Computed values

* SrRuRhSi2 (I-4m2): DFT (PBEsol) energy of formation -0.8 eV/atom
* Ba4LaRu3O12 (C2/m), Mn substituting for Ru (site 1 of 2), 1 in 6: r²SCAN+rVV10 density of states within about 0.4 eV of the Fermi level 0.238 states/eV per atom, spin polarisation near the Fermi level -61.66 %, net spin moment of the cell 12.99 μB, largest spin moment on one atom 2.521 μB
* Ta2MoMn (P4/mmm, No. 123), (110) facet, 11.0 Å film: LDA (VWN) density of states within about 0.2 eV of the Fermi level 0.922 states/eV per atom
* PtTe (R-3m), Re substituting for Pt, 1 in 14: DFT (r2SCAN) density of states within about 0.4 eV of the Fermi level 0.454 states/eV per atom
* Ga2SiS (I-42d, No. 122), (110) facet, 7.8 Å film: DFT (r2SCAN) ionization energy 5.4 eV
* ZrS2, substitutional Se on the S site (Se_{S}) in a sheet, 2.08% Se: hybrid DFT (HSE06) calculated widest gap near the Fermi level 2.015 eV, calculated gap between filled and empty levels 2.015 eV
* Mg2SiO4 (Cmc21, No. 36): GW (G0W0 from r²SCAN) calculated widest gap near the Fermi level 7.778 eV, calculated gap between filled and empty levels 7.778 eV; vs experiment: Mg2SiO4 (forsterite, Pnma): band gap = 8.7 eV (300 K, normal-incidence specular reflectance)
* Bi4Sb2SeTe8 (Cm, No. 8), isolated sheet, 1 layer: sX-LDA (remark: doubtful) electron affinity 4.7 eV
* Cd7ZnTe8 (P3m1, No. 156): hybrid DFT (HSE06) calculated widest gap near the Fermi level 1.548 eV, calculated gap between filled and empty levels 1.548 eV
* Zr3TiSeTe7 (P3m1), neutral Te vacancy (site 4 of 7), 36-atom cell, from the pure elements: r²SCAN+D3(BJ) defect formation energy 2.8 eV
* Zr5Ru4Cu (P4/mmm, No. 123), (110) facet, 9.1 Å film: r²SCAN+SOC work function 4.2 eV
* La2AsTe (R-3m, No. 166), neutral Te antisite on the As site (Te_{As}), 28-atom cell: DFT (r2SCAN) mean outward shift of the defect site's first shell of neighbours 0.145 Å, largest shift of a host atom 0.150 Å
* CaNiIn4 (Cmcm, No. 63): DFT (PBEsol) energy of formation -0.3 eV/atom
* Hf6Zr2N (Fm-3m, No. 225): vdW-DF3-opt2 density of states within about 0.2 eV of the Fermi level 1.086 states/eV per atom
* La2Rh4CuSn3 (P-4m2): BEEF-vdW density of states within about 0.4 eV of the Fermi level 0.624 states/eV per atom
* MgVRuCo (F-43m, No. 216), neutral Mg vacancy (Vac_{Mg}), 32-atom cell: DFT (r2SCAN) density of states within about 0.4 eV of the Fermi level 0.489 states/eV per atom